Computed values

- trigonal Hf2SnSSe5 [#156]: HSE06+D3(BJ) B0 42 GPa
- rhombohedral magnesium zinc selenide (Mg3ZnSe4) [#166]: PET-MAD-S 1.6 (machine-learned potential) B0 69 GPa
- orthorhombic hafnium tantalum silicide (Hf2TaSi6) [#21]: SevenNet-0 (machine-learned potential) B0 147 GPa
- rock-salt BaTe [Fm-3m]: GGA-PBEsol B0 32 GPa [lab value: bulk modulus 34.1 GPa (298 K, isothermal)]
- SnSi4O9 [C2]: GGA-PBEsol B0 125 GPa
- cubic WRh3 intermetallic [#221]: vdW-DF3-opt2 B0 303 GPa
- rhombohedral yttrium aluminum carbide (Y2AlC) [#166]: GGA-PBEsol B0 70 GPa
- rhombohedral Al5P3AsSb [#160]: MACE-MPA-0 (machine-learned potential) B0 82 GPa
- tetragonal CaLaRh2 intermetallic [#123]: PET-OMat-S (machine-learned potential) B0 71 GPa
- tetragonal silver cadmium zirconium sulfide (Ag2CdZrS4) [#121]: GGA-PBEsol B0 64 GPa
- tetragonal Hf7Ir intermetallic [#139]: GGA-PBEsol B0 128 GPa
- monoclinic scandium titanium oxide (Sc2Ti2O7) [#12]: PET-OMAD-S (machine-learned potential) B0 138 GPa
- NaScS2 [P-3m1]: PET-OMat-S+D3(BJ) (machine-learned potential) B0 57 GPa
- hexagonal Cs2Zn2AsSb [#187]: GGA-PBEsol B0 29 GPa
- triclinic MgGa2Te3Se [#1]: GGA-PBEsol B0 30 GPa
- tetragonal MnCu2Ga intermetallic [#123]: SevenNet-0 (machine-learned potential) (remark: not the ground state) B0 101 GPa
- trigonal BaSrZn2SiSn [#156]: PET-MAD-S 1.6 (machine-learned potential) B0 46 GPa
- Li2InAlS2Se2 [C2]: GGA-PBEsol B0 39 GPa
- Hf3S4Te2 [C2/m]: rVV10 B0 29 GPa
- rhombohedral GdNiO3 (gadolinium nickelate) [#167]: GGA-PBEsol B0 202 GPa
- monoclinic SnGeSi4 [#8]: GGA-PBEsol B0 78 GPa
- orthorhombic HfTaW intermetallic [#74]: GGA-PBEsol B0 200 GPa
- Sc4Rh4TeS3 [P-43m]: PET-OMat-S (machine-learned potential) B0 117 GPa
- cubic V3Ru intermetallic [#223]: PET-OMAD-S (machine-learned potential) B0 224 GPa
- orthorhombic sodium silver fluoride (Na2AgF3) [#71]: GGA-PBEsol B0 55 GPa
- rhombohedral GaGeSb [#166]: DFT-LDA B0 58 GPa
- orthorhombic Pb4SSe2Te [#65]: PET-OMat-S (machine-learned potential) B0 45 GPa
- monoclinic Na2HgSnSSe3 [#8]: GGA-PBEsol B0 23 GPa
- triclinic tantalum hafnium niobium carbide (Ta2HfNbC2) [#2]: GGA-PBEsol B0 225 GPa
- orthorhombic Ag2HgSnSe2Te2 [#42]: PET-OMat-S (machine-learned potential) B0 39 GPa
- tetragonal Ta7Ir intermetallic [#139]: HSE06 hybrid DFT B0 229 GPa
- rhombohedral SrCaAsBr [#160]: PET-MAD-S 1.6+D3(BJ) (machine-learned potential) B0 33 GPa